First-principles data

r2SCAN predicts that Ge6PtSc2 (Cmmm) has a net magnetic moment of 0.00 μB per atom.